Calculated properties

t-ZrO2 (P42/nmc), ε_xx = ε_yy = -3% referred to the polar phase's (001) plane, this phase's own lowest-energy orientation / r2SCAN+rVV10 / average Born effective charge of Zr: 5.46 e / average Born effective charge of O: -2.73 e